[HSE06] monoclinic HfO₂, W-vacancy pair (W_Hf–V_O), O site in a shell of 4 Hf, mean radius 2.20 Å, charge states +1 and 0 with net moments of 1 μB and 2 μB respectively (remark: such energies were too low in their lab check): E_em for electron capture at q = +1 (vertical, if radiative) = 1.13 eV, Franck-Condon photoionization energy for electron release from charge 0 = 2.82 eV